Computed values

When Mg3Zn2CdS3Se3 in P31m is calculated with HSE06@PBE, the calculated band gap is 2.83 eV.
When Al2NP in No. 156 (pressure: 20 GPa) is calculated with WC, the calculated band gap is 0.00 eV.
We ran PBE+D3(BJ) on AlB3N4 in No. 25 and found that its calculated band gap is 2.29 eV.
When In5PAs4 in I-4m2 is calculated with hybrid DFT (HSE06), the calculated band gap is 0.53 eV.
We ran vdW-DF-cx on IrSi in No. 59 (pressure: 8 GPa) and found that its calculated band gap is 0.00 eV.
We ran vdW-DF-cx on Ni2GeSi in Pmn21 (+1.5% uniaxial strain along [001]) and found that its calculated band gap is 0.00 eV.
When MgSn2O3 in P3m1 (on the lattice of MgZn2O3) is calculated with LDA+U, the calculated band gap is 0.00 eV.
We ran DFT (r2SCAN) on YB3O6 in Ibam (+2.4% biaxial strain in the (100) plane) and found that its calculated band gap is 5.52 eV.